DFT results

Compound	Symmetry	Case	Functional	Remark	Result	experiment
Cs3RbK2Sb2	P3m1	-	r2SCAN	-	mean atomic volume 50.0 Å3/atom	-
Ti6C5O	No. 12	(010) surface plane, 9.1 Å thick film	HSE06	-	work function φ 4.02 eV	-
Ni6IrCa3B2	No. 12	Ga_B center, 1/6 substitution	PBEsol	-	density of states within about 0.4 eV of the Fermi energy 0.573 states/eV per atom	-
Ni3Ca2O8	No. 12	-	r2SCAN	-	E_form -1.71 eV atom⁻¹	-
HgZn5Te6	No. 157	-	HSE06	doubtful: it includes the strain energy of another functional's geometry	E_form -0.55 eV atom⁻¹	-
SnTaTi	-	(001) slab, thickness: approx. 7 Å	PBEsol	-	work function φ 4.16 eV	-
Ni6VNb	No. 187	-	SevenNet-l3i5 (machine-learned potential)	-	mean atomic volume 11.7 Å3/atom	-
CuAl2-type In2Ag	-	Sr_In center, 1/16 substitution	r2SCAN	doubtful: the k-mesh, or the interpolation on it, may be too coarse	lattice parameter a 6.900 Å; cell parameter along the c axis 5.801 Å	-
MnAuCs2Br6	No. 139	(100) surface plane, 11.6 Å thick film	r2SCAN	-	largest local magnetic moment (spin contribution) 3.997 Bohr magnetons	-
Al	I4/mmm	Ru substituting for Al, 6.25% Ru	HISS	-	density of states within about 0.4 eV of the Fermi energy 0.363 states/eV per atom	-
Zn3Zr3N	No. 227	Sb_Zn center (12-fold site), 1/12 substitution	r²SCAN+D3(BJ)-ATM	-	energy of substitution 0.00 eV	-
ZnTaTiC	No. 160	(11-20) surface plane, 7.7 Å thick film	r2SCAN	-	theoretical band gap Eg 0.00 eV	-
Ra2TeF2	I4/mmm	(101) surface, 8.5 Å film	PBEsol	-	surface energy γ 0.47 J m-2	-
KO	Cmce	(110) surface, 4.8 Å film	HSE06	-	E_vac − E_VBM 2.98 eV	-
rock-salt yttrium monoselenide	-	(001) surface plane, 8.5 Å thick film	WC	-	theoretical band gap Eg 0.00 eV	bulk YSe (Fm-3m): band gap 0 eV (a metal, no gap)
GaCa3N	No. 221	O_N center, 1/7 substitution	EV93	doubtful: the average over energy may be far from the value at the Fermi level itself, and can even change the other way	density of states within about 0.4 eV of the Fermi energy 0.650 states/eV per atom	-